## W diffusion along the Σ5 (001) twist grain boundary in bcc Mo
RPBE results
remark: the same calculation in r2SCAN missed its lab check
segregation energy from its most stable site in bulk Mo (negative if bound): 0.03 eV